DFT results

LDA run on Rb2NaLiBr4 (space group P4mm) (remark: doubtful: it includes the strain energy of another functional's geometry) finished: energy relative to the composition-weighted average of RbLiBr2 and RbNaBr2 in their P4/nmm forms = 3.342 meV per atom